DFT results

crystal & system & method & remark & adsorption energy (negative if bound) [eV] \\
\hline
SiCl4 adsorbed on α-cristobalite SiO2(101) with 4.9 NH2 per nm² & coverage 0.61 × 10¹⁴ cm⁻², molecular state & RPA+rSE@PBEsol//r2SCAN+rVV10 & not checked against measurements; the surface is metastable, as it has a lower form & -0.51 \\
ClF3 adsorbed on amorphous HfO2 with 6.7 OH per nm² & coverage 0.84 per nm², intact & rev-vdW-DF2//r2SCAN+rVV10 & not checked against measurements; one small patch, and a learned potential made the glass; at best metastable, as a reacted form is lower in r2SCAN+rVV10 & -1.37 \\